{"formula": "Ge(100)-(2×1), with one I on each dimer atom", "case": "etch step (*Ge)2(*GeI)GeI + Br(g) → (*Ge)2GeIBr + *GeI• (Br• breaking the Ge-Ge dimer bond), 1.28 nm² cell", "xc": "r2SCAN+rVV10", "remark": "not checked against measurements; the radical is already chemically bound; without the halogen atom's spin-orbit coupling", "binding energy of the reactant on the surface before reaction (negative if bound) [eV]": -0.65}
{"formula": "α-cristobalite SiO2(101) with 4.9 single silanols per nm²", "case": "etch step (*O)3Si(NH2) + HCl(g) → (*O)2SiCl(NH2) + *OH (HCl breaking the Si-O back bond), 1.63 nm² cell", "xc": "HSE06-D3(BJ)//r2SCAN+rVV10", "remark": "not checked against measurements; a proton is already shared or passed in the adsorbed state", "initial-state adsorption energy Ead (negative for binding) [eV]": -0.87}